Computed values

formula  space group  system  theory  single-axis instantaneous local moment (frontier-band DMFT) [μ_B]
perovskite CaMoO3  -  u: 3.7, j: 0.37, bands: r2scan, kelvin: 600  r²SCAN+DMFT on the frontier bands at 600 K with U = 3.7 eV and J = 0.37 eV  1.83
La2Mo2O7  I41/a  bands: r2scan, kelvin: 600  r²SCAN+DMFT on the frontier bands at 600 K  1.99
AlMoO3  P21/m  -  r²SCAN+DMFT on the frontier bands at 600 K  2.95
BaVO3  Pm-3m  bands: r2scan, kelvin: 600  r²SCAN+DMFT on the frontier bands at 600 K  1.01